NiClI in R3m by revPBE -> net magnetic moment μ 0.67 μ_B/atom